First-principles data

[ωB97M-V/SMD//B3LYP-D4 with no outer waters] aqueous-phase reaction of [In(NO3)2(H2O)4]⁺ with NO3⁻ giving [In(NO3)3(H2O)3] + H2O, ligand, in any protonation state: nitrate (remark: this method missed its lab check; the method's mean absolute error on like measurements is 8.1 log units): common logarithm of the equilibrium binding constant at 25 °C = 2.2, ΔG° of reaction at 25 °C = -12.7 kJ/mol
[r²SCAN+rVV10] bare monoclinic HfO2(-111), band of the antisymmetric deformation of CH3 bonded to Si (6 modes per cell) at the reacting site after the step SiMe3(NMe2) → SiMe3* + NMe2*, 1.3 nm² cell (remark: such values missed their lab check in r2SCAN+rVV10; the product may have lower forms): harmonic band position averaged over modes with intensities as weights = 1439 1/cm, harmonic frequency ω of the deuterated analog (D for H) = 1038 1/cm
[HSE06 on r²SCAN+rVV10 geometries] wurtzite GaN, 180° domain wall, (10-10) wall plane, zigzag domain wall with the IDB* atomic structure (remark: not checked against measurements; small changes of the gap are unreliable): calculated band-gap energy (of a single domain, on the supercell's k-mesh) = 3.2 eV, calculated band-gap energy (with the walls, on the supercell's k-mesh) = 3.2 eV, valence band maximum relative to that of a single domain = 0.03 eV, CBM relative to the single-domain CBM = 0.03 eV
[PBEsol (partly with r²SCAN force constants) + T-matrix and Boltzmann transport] 4H-silicon carbide (space group P6_3mc, #186), W_Si, 1×10²⁰ cm⁻³ defects of charge +2 on quasi-cubic Si sites of the 4H lattice, ignoring scattering by free carriers (remark: the same calculation in r2SCAN missed its lab check on dopants that give free carriers; from a small supercell, whose images affect the defect strongly): average phonon-defect scattering rate at 2 THz due to the mass difference only = 4.2 ns⁻¹, average phonon-defect scattering rate at 3 THz due to the mass difference only = 56 ns⁻¹, average phonon-defect scattering rate at 4 THz due to the mass difference only = 710 ns⁻¹, average phonon-defect scattering rate at 6 THz due to the mass difference only = 110 ns⁻¹, average phonon-defect scattering rate at 8 THz due to the mass difference only = 59 ns⁻¹, average phonon-defect scattering rate at 12 THz due to the mass difference only = 68 ns⁻¹
[unimolecular rate theory on ωB97M-V//PBE0-D3(BJ)] gaseous NiCl2, 10 Pa in 100 Pa of N2 (remark: this method missed its lab check on main-group rates; the vapour is mostly oligomers, which may decompose faster; faster routes may be missing): log10 of the upper-bound overall rate of one-step unimolecular decomposition through the monomer in s⁻¹ at 100 °C = -42.2, log10 of the upper-bound overall rate of one-step unimolecular decomposition through the monomer in s⁻¹ at 200 °C = -29.8, log10 of the upper-bound overall rate of one-step unimolecular decomposition through the monomer in s⁻¹ at 300 °C = -21.9, log10 of the upper-bound overall rate of one-step unimolecular decomposition through the monomer in s⁻¹ at 400 °C = -16.8
[r²SCAN+rVV10] anatase polymorph of TiO2 with 1 Pb and 2 Ta incorporated substitutionally at Ti sites for every 8 formula units, most stable arrangement identified, cell fully relaxed at 0 GPa (remark: this method missed its lab check; these methods wrongly put other TiO2 phases below rutile): total energy referenced to the rutile polymorph = -106.6 meV per formula unit
[harmonic transition-state theory on rev-vdW-DF2] reaction AlH3(N(CH3)3)* → AlH2(N(CH3)3)* + H* on Ir(111) precovered with 11.6 F per nm², slab cell with a surface area of 1.03 nm² (remark: this method missed its lab check on clean surfaces' barriers; the saddle has no imaginary mode on a rigid slab; may be too fast, as any rise to the separated fragments isn't counted): log10(reaction probability per collision from the gas) at 300 °C, site blocking by the layer ignored = 0.0
[DFT (r2SCAN)] nickel monosilicide (space group Pnma, #62), MnP-type phase, cell edges b < a < c, stretched along [010] with zero transverse and shear stresses: lateral strain normal to both the tensile axis and [100] at 1% elongation = -0.5 %, lateral strain normal to both the tensile axis and [100] at 2.5% elongation = -1.1 %, lateral strain normal to both the tensile axis and [100] at 5% elongation = -2.2 %, lateral strain normal to both the tensile axis and [100] at 7.5% elongation = -3.3 %, lateral strain normal to both the tensile axis and [100] at 8.8% elongation = -4.0 %, lateral strain normal to both the tensile axis and [100] at 10% elongation = -5.1 %
[DFT (r2SCAN)] amorphous phase of In-Ga-Zn-O with 1:2:1 cation stoichiometry, In atom (bonded to 6 O; 4.00 Å from the defect) at an O vacancy holding one H (charge -1; as H on metal; the missing O was bonded to 1 In and 2 Ga; nearest metals In at 1.6 Å, Ga at 1.7 Å, Ga at 2.0 Å, Zn at 3.4 Å and In at 3.8 Å) (remark: such values missed their lab check, which had only other elements; a learned potential made the glass; metals trap two of the electrons, and in HSE06 such forms are almost never as stable as charge +1; the sign means little, as η is near 1): ¹¹⁵In quadrupolar coupling constant C_Q = 101 MHz, quadrupolar asymmetry parameter η_Q = 0.99
[transition-state theory on rev-vdW-DF2//r²SCAN+rVV10] pristine (100) surface of TiN, reaction [C4H9S]* + Mo(cht)(CO)3 → [C4H9S]Mo(cht)(CO)2* + CO (Mo(cht)(CO)3 = tricarbonyl(cycloheptatriene)molybdenum) at a full inhibitor layer of butanethiol (bound by BuSH → C4H9S* + ½ H2; 5.6 per nm²), 1.78 nm² surface unit cell, gas-phase pressure of 10 Pa (remark: not checked against measurements; from a constrained structure, not a true saddle; its electronic state is in doubt; the final products' energy is unknown; the reference layer relaxed to a lower form; with estimated vibrations): log10 of the net rate per site in s⁻¹ at 150 °C, ignoring competing reactions = -66.0, log10 of the net rate per site in s⁻¹ at 250 °C, ignoring competing reactions = -54.0, log10 of the net rate per site in s⁻¹ at 350 °C, ignoring competing reactions = -45.8
[transition-state theory with Eckart tunneling on ωB97M-V//ωB97X-D3(BJ)] Al(C2H5)3 + SiH4 → Al(C2H5)2(SiH3) + C2H6 (silylation, gas phase) (remark: not checked against measurements): log₁₀[k_∞(100 °C)/(cm³ molec⁻¹ s⁻¹)] = -30.0, log₁₀[k_∞(200 °C)/(cm³ molec⁻¹ s⁻¹)] = -26.5, log₁₀[k_∞(300 °C)/(cm³ molec⁻¹ s⁻¹)] = -24.1, log₁₀[k_∞(400 °C)/(cm³ molec⁻¹ s⁻¹)] = -22.4
[r²SCAN-D4//ωB97X-D3(BJ)] gaseous B2H6, name: diborane: AIE = 10.75 eV
[a collision-limit estimate on CCSD(T)//PBE0-D3(BJ)] the gas-phase reaction MgCp2(NHMe2) → MgCp2 + HNMe2 (remark: not checked against measurements): common logarithm of an upper bound on the high-pressure-limit rate constant in s⁻¹ at 200 °C = 12.3
[transition-state theory on rev-vdW-DF2//r²SCAN+rVV10] α-cristobalite SiO2(101) with 4.9 single silanols per nm², reaction O-SiPh(OMe)2* + H2O → O-Si(OH)(OMe)2* + C6H6 (co-reactant's ligand exchange; following O-H* + SiPh(OMe)3 → O-SiPh(OMe)2* + MeOH; the grafted Si is bonded to one O of the surface), 1.63 nm² cell (remark: r2SCAN+rVV10 missed its lab check on barriers): log₁₀ of the rate of crossing the barrier from the gas, per free site, in s⁻¹, at p = 1 Torr and T = 100 °C = -16.0, log₁₀ of the rate of crossing the barrier from the gas, per free site, in s⁻¹, at p = 1 Torr and T = 200 °C = -12.3, log₁₀ of the rate of crossing the barrier from the gas, per free site, in s⁻¹, at p = 1 Torr and T = 300 °C = -9.8, log₁₀ of the rate of crossing the barrier from the gas, per free site, in s⁻¹, at p = 1 Torr and T = 400 °C = -8.1, log₁₀ of the first-order rate constant for reaction from the adsorbed state, in s⁻¹, at 100 °C = -12.8, log₁₀ of the first-order rate constant for reaction from the adsorbed state, in s⁻¹, at 200 °C = -7.4
[r²SCAN+rVV10 with PBEsol's Born charges and ε∞] Dy-doped rutile TiO2 with 2 Dy replacing Ti and 1 O vacancy per 12 formula units, lowest-energy configuration found, relaxed to zero stress, space group P1, ideal rutile axes with a ≤ b, single domain at 0 K and constant strain (remark: this method missed its lab check; the rutile cell is partly reconstructed; the rutile cell can't hold a distortion that may lower it; functionals disagree over twofold along one direction; the cell is polar, so this may be a frozen ferroelectric's response; undoped rutile TiO2 comes out much too soft): isotropic average of the static dielectric tensor = 46.2, ε_a(0) = 39.8, static permittivity ε_b = 45.5, static dielectric constant along c = 53.5
[r²SCAN on HSE06 geometries] monoclinic zirconium dioxide (space group P2_1/c, #14), V_O, charge -1, spin 1/2, on the O site with 4 Zr at a mean 2.21 Å, about C1 symmetry, nucleus: Zr with 7 O at 2.05 to 2.29 Å, 5.81 Å from the atom with the most spin (remark: not checked against measurements): C_Q(⁹¹Zr) = -24.1 MHz
[r²SCAN-D4/SMD//B3LYP-D4] aqueous reaction H3PO4 + Hf(OH)3(OAl(OH)2(H2O)) → P(O)(OH)2(OHf(OH)3) + Al(OH)3(H2O), pure water as a continuum only, non-dissociated solutes at 1 mol/L (remark: checked against only a few measurements): free energy of reaction ΔG_r (T = 25 °C) = -8.2 kJ/mol
[DFT (r2SCAN)] Ba2Cd3Bi4 (space group Cmce, #64), crystal structure from r2SCAN, cell edges a, c, b in order of increasing length (remark: without dispersion, so weakly bound layers or chains may lie too far apart): average carrier speed at the Fermi level = 6.37 ×10⁵ m/s
[transition-state theory on optB88-vdW//r²SCAN+rVV10] bare Mo(110), MoO2Cl2 adsorbed on a full inhibitor layer of diethyl sulfide (bound by Et2S → C2H5S* + C2H5*; 2.6 per nm²), 1.54 nm² cell (remark: not checked against measurements; the inhibitors move aside, over an unknown barrier; with estimated vibrations): Arrhenius desorption activation energy of the intact molecule at 400 °C = 3.37 eV, log10 of the rate constant for non-dissociative desorption in s⁻¹ at 250 °C = -14.4, log10 of the rate constant for non-dissociative desorption in s⁻¹ at 400 °C = -7.1, log10 of the rate constant for non-dissociative desorption in s⁻¹ at 550 °C = -2.5
[transition-state theory on r²SCAN-D4//PBE0-D3(BJ)] the gas-phase reaction SiH(NMe2)3 + NH3 → Si(NH2)(NMe2)3 + H2 (remark: not checked against measurements; the barrier from the reactants' complex may be much higher): log10(k_obs/s⁻¹) under pseudo-first-order conditions, 100 Pa co-reactant, 200 °C = -15.2, log10(k_obs/s⁻¹) under pseudo-first-order conditions, 100 Pa co-reactant, 300 °C = -12.2, log10(k_obs/s⁻¹) under pseudo-first-order conditions, 100 Pa co-reactant, 400 °C = -10.0
[PBE0-D3(BJ)//ωB97X-D3(BJ)] gas-phase dissociative ionization e⁻ + Hacac → CH3C(OH)CHCO⁺ + CH3 + 2 e⁻, parent molecule: acetylacetone (enol): thermochemical reaction threshold ΔE(0 K) = 10.04 eV
[HSE06 on r²SCAN geometries] low-density non-crystalline InGaZnO4 (mass density 4.75 g/cm³), In atom (bonded to 5 O at 2.06 to 2.32 Å), pristine, quenched model 3 (remark: such values missed their lab check, which had only other elements; a learned potential made the glass; the sign means little, as η is near 1): ¹¹⁵In quadrupolar coupling constant C_Q = 204 MHz
[HSE06 ΔSCF] Si3N4 on polar Al0.25Ga0.75N surfaces, N atom (bonded to 3 Si at 1.74 to 1.82 Å; 1.8 Å from the defect's centre; 1.8 Å into the amorphous Si3N4 from the interface at the N face (000-1) of Al0.25Ga0.75N) at a Si dangling bond (backed by three N) (charge 0; spin moment 1 μB; 1.0 Å into the amorphous Si3N4 from the interface at the N face (000-1) of Al0.25Ga0.75N) in a stack (remark: atoms' shifts narrowly missed their lab check; one small model of the interface; the mean of any spin-split line): E_B(N 1s, with defect) − E_B(N 1s, same atom without defect) = -0.08 eV
[scalar-relativistic r²SCAN] an isolated pair of neutral N and Cs atoms, lowest electronic state found, head-on collision, by centre-of-mass energy (remark: not checked against measurements): closest-approach distance at 1000 eV = 0.4601 Å, closest-approach distance at 3000 eV = 0.2953 Å